First-principles data

Task: estimate the r²SCAN result for monoclinic yttrium oxyorthogermanate (Y$_2$GeO$_5$) (No. 15).
Answer: optical permittivity ε$_{opt}$ 3.46, lowest zone-centre optical mode frequency 62 cm-1, highest Γ-point phonon frequency including LO–TO splitting 860 cm-1 and average frequency ω$_{avg}$ of the polar lattice vibrations 196 cm-1

Task: estimate the PBEsol result for orthorhombic potassium diiodoargentate(I) (KAgI$_2$) (No. 36).
Answer: density 4.52 g/cm³

Q: What does r²SCAN give for trigonal Sn$_2$AuPt (No. 164)?
A: The volume is 21 Å^3/atom.

Q: What does HSE06 give for tetragonal GaAuRb$_2$F$_6$ (No. 139)?
A: The calculated E$_g$^dir is 3.93 eV, the density is 5.09 g/cm³ and the ΔE vs. competing phases is 113 meV/atom.

Task: estimate the r²SCAN result for rhombohedral Si$_2$As$_6$O$_7$ (No. 148).
Answer: density 3.03 g/cm³, ΔE vs. competing phases 228 meV/atom and cohesive energy E$_c$ 4.50 eV per atom

Task: estimate the r²SCAN+rVV10 result for tetragonal molybdenum monoarsenide (MoAs) (No. 109).
Answer: volume 16 Å^3/atom

Q: What does Boltzmann equation in r²SCAN give for hexagonal Zr$_2$N$_2$Se (No. 194) (temperature: 300)?
A: The r2SCAN BTE lattice thermal conductivity at room temperature, averaged over x, y and z is 18.25 W m⁻¹ K⁻¹, the minimum over directions of the r2SCAN lattice thermal conductivity (LTC) at room temperature is 12.21 W m⁻¹ K⁻¹, the lattice thermal conductivity anisotropy κ$_{max}$/κ$_{min}$ at room temperature (r2SCAN) is 1.7, the mean relative phonon linewidth at room temperature (r2SCAN) is 0.9 % and the relative coherence contribution to the lattice thermal conductivity at room temperature (BTE, r2SCAN) is 1 %.

Q: What does r²SCAN give for malayaite (SnCaSiO$_5$)?
A: The density is 4.52 g/cm³, the ΔE vs. competing phases is -3 meV/atom and the cohesive energy E$_c$ is 5.78 eV per atom.
In experiments on it, the density is 4.3 g/cm³ (malayaite).